First-principles data

Formula, Symmetry, Theory, Remark, Mixing energy relative to Ba2Ag5BiS6 and Ba2Ag5BiSe6 in the C2/m structure [meV per atom]
Ag5Ba2BiSSe5, Cm, optB86b-vdW, doubtful: it includes the strain energy of another functional's geometry, 3.34